formula	space group	theory	result
La2ZnRhO6	R-3	DFT (r2SCAN)	ε′(633 nm) 6.7; optical dielectric constant (imaginary part, 633 nm) 1.3
GdBiO4	C2/c	DFT (r2SCAN)	avg. Bader vol. (Gd) 14.1 Å³; avg. Bader vol. (Bi) 13.2 Å³; avg. Bader vol. (O) 13.5 Å³
Ti2Zn3	I4/mmm	DFT (r2SCAN)	spectral reflectance R(λ) at 450 nm 48 %; spectral reflectance R(λ) at 550 nm 49 %; spectral reflectance R(λ) at 633 nm 53 %; spectral reflectance R(λ) at 650 nm 54 %
Ba3SiF	C2/m	r²SCAN+rVV10	worst-axis resistivity scaling figure of merit ρ_0 × λ 149 ×10⁻¹⁶ Ω m²; transport spin polarisation 33 %
RuRh	P-3m1	DFT (r2SCAN)	interband contribution to ε_2 at 3 eV 27; interband contribution to ε_2 at 5 eV 6.5
K4OBrCl	Cmcm	r²SCAN+rVV10	Cl 3p orbital occupancy per atom 5.8; occupied Cl 3p band center relative to the valence band maximum -4.25 eV
Gd6OsO12	R-3	DFT (r2SCAN)	d_NN(Os–O) 1.94 Å; d_NN(Gd–O) 2.22 Å
NbV4W5	P4/mmm	DFT (r2SCAN)	Nb 4d partial density of states at the Fermi level per eV per Nb atom 0.47; V 3d partial density of states at the Fermi level per eV per V atom 0.79; W 5d partial density of states at the Fermi level per eV per W atom 0.59
Ca3Fe2Ga2O10	Pc	r²SCAN+U	effective density of states at the valence band edge at room temperature 1.1e+20 cm⁻³; splitting between the top valence band and the next same-spin band 0.00 eV; energy offset to the valence-band maximum of the other spin channel 0.36 eV
RbLiReCl6	P-31c	r²SCAN+rVV10	hole effective mass in the ab plane 5.3 m₀; hole eff. mass (c direction) 13 m₀
LaMgRu	Cmce	DFT (r2SCAN)	bulk modulus 53 GPa
CeY2PuP4	P2/m	DFT (r2SCAN)	formation energy per atom -1.75 eV atom⁻¹